{"formula": "BaC8", "sg": "No. 70", "xc": "PET-OMAD-S (machine-learned potential)", "volume [Å³ per atom]": 12.4}